Computed values

According to r2SCAN meta-GGA, carbon at the Σ5 (310)[001] symmetric tilt grain boundary in fcc copper (one solute atom per 0.81 nm²) (remark: not checked against measurements) has a free-surface segregation energy from an interstitial site in bulk Cu (negative if bound) (solute at its most stable site on either fracture surface) of -0.95 eV.

According to r2SCAN meta-GGA, H at the coincidence interface between Cu(111) and bcc Ta(110) (one solute atom per 0.78 nm², matched at 14:10 surface cells, rotated by 10.2°, Ta strained by 3.1% and -2.7%) (remark: not checked against measurements; an idealized interface, with no sites tried inside the Ta; the conductor would break within itself first) has a free-surface segregation energy from an interstitial site in bulk Cu (negative if bound) (solute on the Cu fracture surface) of -0.75 eV.